First-principles data

When monoclinic Y5GeSe5 [C2/m] is calculated with r2SCAN+rVV10, the average Bader volume of Y is 15.6 Å^3, the average Bader volume of Ge is 34.3 Å^3 and the average Bader volume of Se is 34.8 Å^3.

When monoclinic RbMgAsS3 [P21/m] is calculated with r2SCAN+rVV10, the average Bader volume of Rb is 27.7 Å^3, the average Bader volume of As is 17.3 Å^3, the average Bader volume of Mg is 6.1 Å^3 and the average Bader volume of S is 33.3 Å^3.

We ran r²SCAN on orthorhombic Ca3La3Ge4 [Amm2] and found that its average Bader volume of Ca is 16.3 Å^3, its average Bader volume of La is 30.6 Å^3 and its average Bader volume of Ge is 34.5 Å^3.

We ran r2SCAN+rVV10 on monoclinic BaSI [C2/m] and found that its average Bader volume of Ba is 27.8 Å^3, its average Bader volume of S is 29.8 Å^3 and its average Bader volume of I is 49.7 Å^3.

When RbTlMoS4 [Cmcm] is calculated with r2SCAN+rVV10, the average Bader volume of Rb is 28.5 Å^3, the average Bader volume of Tl is 31.3 Å^3, the average Bader volume of Mo is 14.8 Å^3 and the average Bader volume of S is 34.6 Å^3.

When monoclinic Tl4OSe [P21/m] is calculated with r2SCAN+rVV10, the average Bader volume of Tl is 31.3 Å^3, the average Bader volume of O is 14.9 Å^3 and the average Bader volume of Se is 31.6 Å^3.

When NiFeO3 [R3] is calculated with r2SCAN+U, the average Bader volume of Ni is 8.5 Å^3, the average Bader volume of Fe is 7.0 Å^3 and the average Bader volume of O is 11.0 Å^3.

We ran r²SCAN on tetragonal ZrCuSn2 [P4/nmm] and found that its average Bader volume of Zr is 16.1 Å^3, its average Bader volume of Cu is 14.9 Å^3 and its average Bader volume of Sn is 24.6 Å^3.

We ran r²SCAN on orthorhombic Ba8In3Ga2 [Cmmm] and found that its average Bader volume of Ba is 37.1 Å^3, its average Bader volume of In is 55.8 Å^3 and its average Bader volume of Ga is 58.7 Å^3.

We ran r²SCAN on monoclinic CePr3Pm2N6 [C2/m] and found that its average Bader volume of Ce is 17.3 Å^3, its average Bader volume of Pr is 18.5 Å^3, its average Bader volume of Pm is 17.2 Å^3 and its average Bader volume of N is 16.0 Å^3.

When tetragonal TiWN2 [P4/mmm] is calculated with r²SCAN, the average Bader volume of Ti is 7.8 Å^3, the average Bader volume of W is 11.2 Å^3 and the average Bader volume of N is 10.1 Å^3.

We ran r²SCAN on monoclinic K3PdF6 [P21/c] and found that its average Bader volume of K is 19.5 Å^3, its average Bader volume of Pd is 12.3 Å^3 and its average Bader volume of F is 16.5 Å^3.

We ran r²SCAN on tetragonal ZnGa8 [I4/mmm] and found that its average Bader volume of Zn is 16.1 Å^3 and its average Bader volume of Ga is 18.1 Å^3.

We ran r2SCAN+U on orthorhombic FrNiFeF6 [Imma] and found that its average Bader volume of Fr is 40.6 Å^3, its average Bader volume of Ni is 8.7 Å^3, its average Bader volume of Fe is 7.2 Å^3 and its average Bader volume of F is 14.1 Å^3.

We ran r2SCAN+rVV10 on monoclinic C4H2KN3O [P21/c] and found that its average Bader volume of K is 19.7 Å^3, its average Bader volume of C is 8.8 Å^3, its average Bader volume of O is 16.6 Å^3, its average Bader volume of N is 20.5 Å^3 and its average Bader volume of H is 3.3 Å^3.

When rhombohedral Sr2Ag6Ga3 [R-3c] is calculated with r²SCAN, the average Bader volume of Sr is 19.4 Å^3, the average Bader volume of Ag is 23.3 Å^3 and the average Bader volume of Ga is 17.6 Å^3.

When Na2LiSb [P63/mmc] is calculated with r2SCAN+rVV10, the average Bader volume of Na is 11.2 Å^3, the average Bader volume of Li is 4.6 Å^3 and the average Bader volume of Sb is 74.6 Å^3.

We ran r²SCAN on monoclinic Li5YO4 [P2/m] and found that its average Bader volume of Li is 3.0 Å^3, its average Bader volume of Y is 12.1 Å^3 and its average Bader volume of O is 17.5 Å^3.

We ran r²SCAN on hexagonal Ti2SiN [P63/mmc] and found that its average Bader volume of Ti is 9.1 Å^3, its average Bader volume of Si is 19.6 Å^3 and its average Bader volume of N is 11.1 Å^3.

We ran r2SCAN+U on Cu3B6O12·H2O [Fdd2] and found that its average Bader volume of Cu is 10.4 Å^3, its average Bader volume of H is 2.1 Å^3, its average Bader volume of B is 1.1 Å^3 and its average Bader volume of O is 11.3 Å^3.

When triclinic Cr3Ti(PO4)6 [P1] is calculated with r2SCAN+U, the average Bader volume of Cr is 6.4 Å^3, the average Bader volume of Ti is 6.7 Å^3, the average Bader volume of P is 2.7 Å^3 and the average Bader volume of O is 15.3 Å^3.

We ran r2SCAN+U+rVV10 on FrNiCl3 [P63/mmc] and found that its average Bader volume of Fr is 39.8 Å^3, its average Bader volume of Ni is 10.0 Å^3 and its average Bader volume of Cl is 28.2 Å^3.

We ran r²SCAN on orthorhombic Sm2SiO4Se [Pbcm] and found that its average Bader volume of Sm is 15.7 Å^3, its average Bader volume of Si is 2.8 Å^3, its average Bader volume of O is 13.4 Å^3 and its average Bader volume of Se is 31.2 Å^3.

When tetragonal MoZnSn4 [I4/mcm] is calculated with r²SCAN, the average Bader volume of Mo is 18.2 Å^3, the average Bader volume of Zn is 16.3 Å^3 and the average Bader volume of Sn is 24.6 Å^3.